* cubic CaF2, substitutional Sn impurity at the Ca site, chemical potentials referenced to the elemental phases: r2SCAN with HSE06 band edges (remark: not checked against measurements) formation energy ΔEf with the Fermi level at the center of the bandgap 6.08 eV, energetically most favorable charge state, Fermi level halfway between VBM and CBM 0.00 e
* the reaction N2H4* + Cl* → NH2NH* + HCl* on Ir(111): rev-vdW-DF2 (remark: this method missed its lab check; a lower minimum lies just before the saddle) ΔE‡ from the separately adsorbed reactants 1.19 eV
* tetragonal (P42/nmc) phase of ZrO2 doped with Gd on 6.25% of cation sites, with 1.56% of the O sites vacant for charge compensation, εxx = εyy = +1% referred to the polar phase's (111) plane, this phase's own lowest-energy orientation, one SQS realization, Zr30Gd2O63: r²SCAN (remark: the same calculation in r2SCAN+rVV10 missed its lab check; the tetragonal cell has distorted in this method) ΔE relative to the polar Pca2_1 film 1.3 meV per formula unit
* cubic rocksalt (B1) AlN doped with silicon on 12.5% of the cation sites, charge-balanced by vacancies on 4.17% of the cation sites, zero stress, one Al40Si6N48 special quasirandom structure (SQS): r²SCAN (remark: not checked against measurements) lattice parameter a 4.018 Å